First-principles data

Compound & Symmetry & Case & Method & Remark & Isotropic hyperfine parameter a(⁶⁹Ga) [MHz] & Anisotropic part (A∥ − a$_{iso}$)/2 of the ⁶⁹Ga hyperfine interaction [MHz] \\
\hline
wurtzite GaN & P63mc & Mn on Ga's site next to Sn on Ga's site, charge +1, spin 2, about C1 symmetry, nucleus: Ga with 4 N at 1.94 to 1.95 Å, 3.11 Å from the atom with the most spin & r2SCAN on HSE06 geometries & the isotropic part lacks core polarization; in a test radical the isotropic part was over 25% off the all-electron value & 17.1 & 0.98 \\
β-Ga$_{2}$O$_{3}$ & - & Li$_\text{Ga}$ center, charge +1, spin 3/2, on the Ga site with 4 O at a mean 1.84 Å, about Cs symmetry, nucleus: Ga with 6 O at 1.93 to 2.06 Å, 4.39 Å from the atom with the most spin, mean of 2 alike & HSE & the ground state is unsure; the isotropic part lacks core polarization & -19.1 & -0.21 \\
GaAs & - & Mn$_\text{Ga}$ center, charge 0, spin 2, about C3v symmetry, nucleus: Ga with 4 As at 2.45 to 2.46 Å, 4.0 Å from the atom with the most spin, mean of 3 alike & r2SCAN on HSE06 geometries & the isotropic part lacks core polarization; in a test radical the isotropic part was over 25% off the all-electron value & 16.8 & -0.11 \\